Calculated properties

Sc5Ir4Ga [P4/mmm], (110) surface, 9.1 Å film by PET-OMAD-S (machine-learned potential) -> surface energy per unit area 1.7 J/m2
tetragonal PtNi2 (001) surface [I41/amd], 5.5 Å film by DFT (PBEsol) -> surface energy per unit area 2.3 J/m2
monoclinic Cu2In2Sb (100) surface [C2/m], 4.3 Å film by optB86b-vdW (remark: doubtful: it includes the strain energy of another functional's geometry) -> surface energy per unit area 0.7 J/m2
monoclinic Fr2Zn2Te3 (010) surface [C2/m], 4.5 Å film by DFT (PBEsol) (remark: doubtful: the cells may differ in a second way, such as a distortion that only some of them made, so their differences needn't come from the stated change) -> surface energy per unit area 0.2 J/m2
tetragonal MgFe4Rh5 (110) surface [P4/mmm], 8.4 Å film by DFT-LDA (remark: doubtful: it includes the strain energy of another functional's geometry) -> surface energy per unit area 2.5 J/m2
tetragonal Ta4Pt (100) surface [I4/m], 10.6 Å film by r2SCAN+D3(BJ)+SOC -> surface energy per unit area 3.1 J/m2
Ca3Mg2In2 [Immm], (001) surface, 10.5 Å film by DFT (PBEsol) -> surface energy per unit area 0.6 J/m2
tetragonal ThZn4 (100) surface [I4/mmm], 6.3 Å film by optPBE-vdW (remark: doubtful: it includes the strain energy of another functional's geometry) -> surface energy per unit area 1.3 J/m2
orthorhombic ordered AlP0.4Sb0.6 (100) surface [Imm2], 4.2 Å film by DFT-LDA (remark: doubtful: it includes the strain energy of another functional's geometry) -> surface energy per unit area 0.7 J/m2
monoclinic InAl3As3Sb (010) surface [Cm], 4.2 Å film by mBEEF (remark: doubtful: it includes the strain energy of another functional's geometry) -> surface energy per unit area 0.5 J/m2
tetragonal Ir2Rh (110) surface [P4/mmm], 7.6 Å film by SG4 (remark: doubtful: it includes the strain energy of another functional's geometry) -> surface energy per unit area 3.3 J/m2
tetragonal MgPt5Al2 (100) surface [I4/mmm], 6.0 Å film by r2SCAN meta-GGA -> surface energy per unit area 1.8 J/m2
rhombohedral Au3AgSn3 (0001) surface [R-3], 11.5 Å film by DFT (PBEsol) -> surface energy per unit area 0.4 J/m2
Sc2TaNbGe2 [P-4m2], (001) surface, 14.7 Å film by r2SCAN+SOC (remark: doubtful: it includes the strain energy of another functional's geometry) -> surface energy per unit area 1.1 J/m2
orthorhombic ordered Cd0.2Zn0.8S (100) surface [Imm2], 7.7 Å film by Stillinger-Weber (force field) -> surface energy per unit area 1.1 J/m2
Ca3AuIn3Ge2 [P-62m], (10-10) surface, 19.0 Å film by r2SCAN+SOC (remark: doubtful: it includes the strain energy of another functional's geometry) -> surface energy per unit area 0.9 J/m2
BaSrMg2Bi4 [I4mm], (100) surface, 9.3 Å film by DFT (PBEsol) -> surface energy per unit area 0.6 J/m2
trigonal Mn2Fe3Al4 (10-10) surface [P-3m1], 3.5 Å film by PET-OMat-S (machine-learned potential) -> surface energy per unit area 2.1 J/m2
tetragonal WMnNi2 (100) surface [I4/mmm], 3.5 Å film by r2SCAN meta-GGA (remark: doubtful: it includes the strain energy of another functional's geometry) -> surface energy per unit area 2.4 J/m2
orthorhombic Ba2Au2Sn (100) surface [Immm], 7.1 Å film by r2SCAN meta-GGA -> surface energy per unit area 0.6 J/m2
CdHg2Te3 [Cc], (010) surface, 13.8 Å film by r2SCAN meta-GGA -> surface energy per unit area 0.2 J/m2
Ta3Ru2Al [P4/mmm], (110) surface, 6.3 Å film by vdW-DF-C09 (remark: doubtful: it includes the strain energy of another functional's geometry) -> surface energy per unit area 2.7 J/m2
trigonal YInSn (11-20) surface [P3m1], 4.6 Å film by MACE-MPA-0 (machine-learned potential) -> surface energy per unit area 0.6 J/m2
monoclinic Sc4TiO4Se4 (110) surface [C2/m], 10.1 Å film by HSEsol (remark: doubtful: it includes the strain energy of another functional's geometry) -> surface energy per unit area 0.8 J/m2